Calculated properties

We ran HSE06 on r2SCAN geometries on a Ga atom (bonded to 4 O; 3.33 Å from the defect) at an O vacancy holding two H (charge 0; as two H on metals; the missing O was bonded to 2 Ga and 1 Zn; nearest metals Ga at 1.7 Å, Ga at 1.9 Å, Zn at 2.0 Å, Ga at 3.0 Å and Ga at 3.2 Å) in amorphous Ga-Zn-O with Ga:Zn = 5:1 (remark: such values missed their lab check; a learned potential made the glass) and found that its C_Q(⁷¹Ga) is 22.1 MHz.